DFT results

Ge2SiSe6 [I-42d] by r2SCAN+rVV10 → mass density 4.50 g/cm³, energy relative to competing phases -1 meV per atom, energy of cohesion 3.61 eV atom⁻¹
As2TeSe2 [P21/c] by r2SCAN+rVV10 → mass density 5.20 g/cm³, energy of cohesion 2.88 eV atom⁻¹
Ra3GeO5 [I4/mcm] by r²SCAN → mass density 8.17 g/cm³, energy relative to competing phases -10 meV per atom, energy of cohesion 5.11 eV atom⁻¹
Sc4CS2 [R-3m] by r2SCAN+rVV10 → mass density 3.49 g/cm³, energy relative to competing phases 68 meV per atom, energy of cohesion 5.87 eV atom⁻¹, DOS at the Fermi level 0.23 per eV per atom
Mg4Ir2B3 [C2/m] by r²SCAN → mass density 6.68 g/cm³, energy relative to competing phases -19 meV per atom, energy of cohesion 4.80 eV atom⁻¹, DOS at the Fermi level 0.27 per eV per atom
Sc2SiSe [Cmcm] by r2SCAN+rVV10 → mass density 4.30 g/cm³, energy relative to competing phases 0 meV per atom, energy of cohesion 5.38 eV atom⁻¹, DOS at the Fermi level 0.44 per eV per atom
marcasite-type ruthenium diantimonide [Pnnm] by r²SCAN → mass density 8.87 g/cm³, energy relative to competing phases -139 meV per atom, energy of cohesion 4.08 eV atom⁻¹; vs observed: density 9.063 g/cm³ (loellingite, 298 K)
GaAsTe [Pnma] by vdW-DF3-opt2 → mass density 5.55 g/cm³, energy relative to competing phases 42 meV per atom